Computed values

According to HSE, Ga2AlP3 (Cc) has a calculated direct band gap of 2.69 eV.
According to HSE, Si₉Sn (P2₁) has a calculated direct band gap of 1.52 eV and a calculated band-gap energy (incl. SOC) of 0.93 eV.
According to HSE, alpha-NaFeO2-type HfN₂Sr (R3̄m) has a calculated direct band gap of 1.83 eV and a calculated band-gap energy (incl. SOC) of 1.12 eV.
At the HSE level, Al₂AsO₈Sb (P2) shows a calculated direct band gap of 4.35 eV.
According to HSE, 2H-BaNiO3 (P63/mmc) has a calculated direct band gap of 3.26 eV and a calculated band-gap energy (incl. SOC) of 3.23 eV.
At the HSE06+D3 level, BaCu2TeSe (Pnma) shows a calculated direct band gap of 1.33 eV, a calculated band-gap energy (incl. SOC) of 1.22 eV, a crystal density of 6.98 g/cm3 and an E_compound − E_competing phases of -12 meV per atom.
According to r2SCAN+D4, CdF₂·2H₂O (I4̄m2) has a calculated direct band gap of 4.80 eV.
At the HSE level, barium metavanadate (BaV₂O₆) (C222) shows a calculated direct band gap of 4.40 eV.
At the HSE06+D3 level, Al₄MgN₄O (R3m) shows a calculated direct band gap of 5.91 eV, a crystal density of 3.38 g/cm3 and an E_compound − E_competing phases of 39 meV per atom.
According to HSE, tin(IV) pyrophosphate (SnP₂O₇) (P1̄) has a calculated direct band gap of 6.43 eV and a calculated band-gap energy (incl. SOC) of 6.36 eV.
According to HSE, CuO₂Tm (Pnnm) (remark: 4f levels left out) has a calculated direct band gap of 3.47 eV.
According to HSE, Cd₂O₃Zn (Imm2) has a calculated direct band gap of 1.27 eV, a calculated band-gap energy (incl. SOC) of 1.27 eV, a crystal density of 6.37 g/cm3 and an E_compound − E_competing phases of 40 meV per atom.
According to HSE, Hf₂Ni₄Sn₃Ta₂Zn (P4̄2m) has a calculated direct band gap of 0.44 eV and a calculated band-gap energy (incl. SOC) of 0.32 eV.
At the HSE level, CaCsSb (P4/nmm) shows a calculated direct band gap of 2.52 eV.
According to HSE, Nb₁₂O₄₄Sn₇ (P1̄) has a calculated direct band gap of 4.23 eV.
According to r²SCAN, P₄Si₂W (P6₃/mmc) has a calculated direct band gap of 0.89 eV.
According to HSE, Ru2Ge3 (P-4c2) has a calculated direct band gap of 0.78 eV and a calculated band-gap energy (incl. SOC) of 0.78 eV. Experimentally, Ru2Ge3 (P-4c2) has a band gap of 0.34 eV (high-temperature, thermal gap) and a band gap of 0.34 eV (tetragonal (high-temperature), high-temperature phase, from resistivity, resistivity vs temperature).
According to HSE, CuKPRb (Pbcm) has a calculated direct band gap of 1.92 eV and a calculated band-gap energy (incl. SOC) of 1.92 eV.
At the r2SCAN+rVV10 level, O₄SbSc (I4₁md) shows a calculated direct band gap of 2.02 eV.
At the HSE level, (VO)2(SeO3)3 (P21/c) shows a calculated direct band gap of 3.35 eV and a calculated band-gap energy (incl. SOC) of 3.33 eV.
At the r2SCANh level, In₄K₂NaO₈Rb (R3̄m) shows a calculated direct band gap of 3.66 eV, a calculated band-gap energy (incl. SOC) of 3.63 eV and a crystal density of 5.71 g/cm3.
At the HSE level, BaO₉Ra₂Ru₂Sr (P6₃/mmc) shows a calculated direct band gap of 2.77 eV.
According to r²SCAN, BeGd₂O₆Si (R3̄) has a calculated direct band gap of 4.55 eV.
According to HSE, cubic perovskite AgF₃Mg has a calculated direct band gap of 4.95 eV and a calculated band-gap energy (incl. SOC) of 4.07 eV.